DFT results

TiN(111) with a monolayer of O occupying the next N sites and an H:O ratio of 1:3 in that layer, versus amorphous SiO2 with 4.1 OH per nm², initial uptake of MoCl5 after the inhibitor bis(dimethylamino)dimethylsilane (100 Pa; a full layer wherever it stays), precursor at 10 Pa; transition-state theory on optB88-vdW//r2SCAN+rVV10 (no better than guessing on published processes) (remark: r2SCAN+rVV10 missed its lab check on sticking probabilities; first steps on ideal surfaces, not a film's selectivity; one patch of a glass that a learned potential made; the slab has a lower form; this approach missed its lab check on selectivity; uptake on oxidised TiN is rough); log₁₀ of the uptake-rate ratio of oxidized TiN to SiO2 at 250 °C 6.6